Calculated properties

hybrid DFT (HSE06) predicts that YZn6Sb in P4/mmm has an average volume per atom of 19 Å³ per atom. PBEsol+DMFT gives FePt in Amm2 a long-time d-shell moment in the paramagnet (maximum over sites) of 2.700 Bohr magnetons and a largest instantaneous d-shell magnetic moment of 2.894 Bohr magnetons.